GGA-PBEsol run on orthorhombic Ti3GaC in Cmcm, isolated Mn solute atom finished: heat of solution of Mn = 0.48 eV, heat of solution of Mn at saturation = 0.98 eV, change of volume by one atom of Mn = -4.4 Å³